We ran ωB97M-V without VV10//ωB97X-D3(BJ) on gaseous La(OAc)3 (name: tris(acetato)lanthanum) (remark: not checked against measurements) and found that its mean static electronic polarizability is 18.8 Å³.
When gaseous Fe(CO)4(PF3) (name: tetracarbonyl(trifluorophosphine)iron) is calculated with ωB97M-V without VV10//ωB97X-D3(BJ) (remark: not checked against measurements), the mean static electronic polarizability is 16.4 Å³.
We ran ωB97M-V without VV10//ωB97X-D3(BJ) on gaseous NbF4(OiPr) (name: tetrafluoro(isopropoxo)niobium) (remark: not checked against measurements) and found that its mean static electronic polarizability is 12.3 Å³.
We ran ωB97M-V without VV10//ωB97X-D3(BJ) on gaseous Ge(MeCp)2 (name: bis(methylcyclopentadienyl)germanium) (remark: not checked against measurements) and found that its mean static electronic polarizability is 25.9 Å³.
When gaseous MoO2(NH2)(iPr-amd) (name: amido(N,N'-diisopropylacetamidinato)dioxomolybdenum) is calculated with ωB97M-V without VV10//ωB97X-D3(BJ) (remark: not checked against measurements), the mean static electronic polarizability is 25.0 Å³.
We ran ωB97M-V without VV10//ωB97X-D3(BJ) on gaseous AsMe2(OiPr) (name: isopropoxydimethylarsine) (remark: not checked against measurements) and found that its mean static electronic polarizability is 15.2 Å³.
We ran ωB97M-V without VV10//ωB97X-D3(BJ) on gaseous AsCl2(hmds) (name: (bis(trimethylsilyl)amino)dichloroarsine) (remark: not checked against measurements) and found that its mean static electronic polarizability is 27.7 Å³.
We ran ωB97M-V without VV10//ωB97X-D3(BJ) on gaseous V(NCO)4 (name: tetrakis(isocyanato)vanadium) (remark: not checked against measurements) and found that its mean static electronic polarizability is 21.9 Å³.
When gaseous AsH(NEtMe)2 (name: bis(ethylmethylamino)arsine) is calculated with ωB97M-V without VV10//ωB97X-D3(BJ) (remark: not checked against measurements), the mean static electronic polarizability is 18.6 Å³.
When gaseous ZrCl3(dmae) (name: trichloro(2-dimethylaminoethoxo)zirconium) is calculated with ωB97M-V without VV10//ωB97X-D3(BJ) (remark: not checked against measurements), the mean static electronic polarizability is 21.0 Å³.